With r2SCAN meta-GGA, we obtain for In2 N4 Si1 Zn1 (space group Fmm2) a hole mass (harmonic mean over directions) of 1.040 m_e.
With HSE06 hybrid DFT, we obtain for Ag2 Au10 La1 (space group P-1) a density of states within about 0.4 eV of the Fermi level of 0.251 states/eV per atom.
With r2SCAN meta-GGA, we obtain for the ordered Zr0.5Ti1.5Ge (100) surface (space group I4mm) (3.7 Å slab) a surface energy of 2.06 J/m2.
Calculations on the (100) surface of Ag8Sn3 (space group C2/m) (13.6 Å film) with r2SCAN+SOC yield a surface energy of 0.81 J/m2.
Calculations on the (110) surface of Ag7Cu3 (space group P4mm) (6.0 Å film) with r2SCAN+SOC (remark: doubtful) yield a density of states within about 0.2 eV of the Fermi level of 0.286 states/eV per atom.
Calculations on L12 Fe3Ge with PBEsol+DMFT yield a largest lasting moment of a d shell in the paramagnet of 1.758 μB and a largest instantaneous moment of a d shell of 2.311 μB.
Calculations on N7 Ti5 Zr2 (space group I4/mmm) with HISS yield a density of states within about 0.4 eV of the Fermi level of 0.301 states/eV per atom.
With HSE06 hybrid DFT, we obtain for the (010) surface of PbSnSTe (space group Cm) (4.3 Å film) a theoretical smallest direct gap of 1.954 eV.
Calculations on La substituting for Sr in Sr2ZrMnO6 (space group Fm-3m) (1 in 8) with r2SCANh (remark: not the ground state) yield a theoretical widest gap near the Fermi level of 2.787 eV, a theoretical gap between filled and empty levels of 0.000 eV, a net spin moment of the cell of 13 μB and a largest spin moment on one atom of 2.914 μB.
Calculations on Pb at the Mg position in Cu1 Ga1 La1 Mg1 (space group F-43m) (substituted fraction x = 1/8) with DFT-LDA (remark: doubtful: it includes the strain energy of another functional's geometry) yield a substitution energy of 0.16 eV.
Calculations on ordered Hf0.5Ti0.5Ge2 (space group Amm2) with PET-MAD-S 1.6 (machine-learned potential) yield a shear modulus (Hill average) of 67.74 GPa, a Young's modulus (Hill average) of 167.5 GPa, a Poisson's ratio (Hill average) of 0.236, a longitudinal speed of sound in a polycrystal of 4.806 km/s, a transverse speed of sound in a polycrystal of 2.825 km/s and an elastic Debye temperature of 363.6 K.
With mBJ, we obtain for a neutral F vacancy (site 1 of 4) in InNH5OF4 (space group P-1) (24-atom cell) a net spin moment of the cell of 1 μB and a largest spin moment on one atom of 0.413 μB.
With DFT-LDA, we obtain for In1 Sc4 Se8 Tl3 (space group R-3m) (remark: doubtful: it includes the strain energy of another functional's geometry) an energy of formation of -1.29 eV/atom.
With r2SCAN meta-GGA, we obtain for a neutral missing In atom (site 1 of 2) in Co1 In3 Pd12 (space group P4/mmm) (32-site supercell, all Δμ = 0 relative to the elemental phases) (remark: doubtful: it includes the strain energy of another functional's geometry) a defect formation energy of 3.31 eV.
Calculations on a (11-20) film of LaRhGe (about 8 Å thick (on the ordered crystal's own axes), with Si for the outermost Ge) with DFT (PBEsol) yield a density of states within about 0.2 eV of the Fermi level of 0.649 states/eV per atom.
With DFT (PBEsol), we obtain for the Sc3 Si1 (110) surface (space group Pnma) (8.2 Å slab) a work function of 3.37 eV.
With HSE06 hybrid DFT, we obtain for In at the Nb position in cubic Laves phase NbCr2 (substituted fraction x = 1/8) a density of states within about 0.4 eV of the Fermi level of 0.538 states/eV per atom.
Calculations on a neutral missing Sn atom in Au4 Sn1 Sr1 (space group F-43m) (24-site supercell, all Δμ = 0 relative to the elemental phases) with r2SCAN+D3(BJ)-ATM (remark: doubtful) yield a defect formation energy of 0.39 eV.
Calculations on Au3 C6 Li1 Na2 (space group R32) with sX-LDA yield a theoretical band gap of 2.53 eV.
With r2SCAN meta-GGA, we obtain for the Mo5 Nb2 Ta1 (100) surface (space group I4/mmm) (4.5 Å slab) a work function of 4.45 eV.
Calculations on the Al1 Ru3 Ta4 (110) surface (space group P4/mmm) (6.3 Å slab) with HSE06 hybrid DFT yield a density of states within about 0.2 eV of the Fermi level of 0.491 states/eV per atom.
Calculations on orthorhombic lanthanum indate (space group Pnma) with optB88-vdW yield a theoretical widest gap near the Fermi level of 2.877 eV and a theoretical gap between filled and empty levels of 2.877 eV.
With HSE06 hybrid DFT, we obtain for the Ag3 La1 Sb2 (10-10) surface (space group P-3m1) (8.0 Å slab) (remark: doubtful: it includes the strain energy of another functional's geometry) a surface energy of 0.80 J/m2.
With r2SCAN meta-GGA, we obtain for Ni4Al (space group I4/m) a lattice constant a of 5.527 Å, a lattice constant c of 3.555 Å, a density of 8.003 g/cm³, a mean distance to the nearest neighbour of 2.439 Å and a shortest distance between two atoms of 2.430 Å.
With HSE06 hybrid DFT, we obtain for a neutral As-on-Sb antisite (site 2 of 5) in In6AsSb5 (space group P4mm) (24-atom cell) a density of states within about 0.4 eV of the Fermi level of 0.349 states/eV per atom.
Calculations on Fe3 V3 W2 Zr4 (space group R-3m) with DFT (PBEsol) yield an energy of formation of -0.14 eV/atom.
Calculations on a neutral missing O atom (site 6 of 9) in O9 Pb2 Sr1 Ti3 (space group Pm) (30-atom host supercell) with r2SCAN50 yield a theoretical gap between filled and empty levels of 3.579 eV.
Calculations on La3Mo2WN6 (space group C2/m) with HISS yield a volume of 14.2 Å³/atom.
With r2SCAN meta-GGA, we obtain for Mo substituting for Ti (site 1 of 2) in Ti3C2O (space group C2/m) (1 in 18) a lattice constant a of 5.274 Å, a lattice constant b of 9.146 Å, a lattice constant c of 5.297 Å, a mean distance from the doped site to its 6 nearest neighbours of 2.196 Å and a change in volume per atom of 0.269 %.
Calculations on a neutral Zr-on-Ba antisite in Ba2LaZrO6 (space group C2/m) (30-atom cell, from the pure elements) with HSE06 hybrid DFT (remark: doubtful: it includes the strain energy of another functional's geometry) yield a defect formation energy of -6.94 eV.
With HSE12, we obtain for the neutral Ar interstitial in Cl1 F2 Ge1 Rb1 (space group P21/m) (40-atom host supercell) a theoretical widest gap near the Fermi level of 4.896 eV and a theoretical gap between filled and empty levels of 4.896 eV.
With vdW-DF, we obtain for Al7 Cu2 La1 Y2 (space group C2/m) a density of states within about 0.4 eV of the Fermi level of 0.407 states/eV per atom.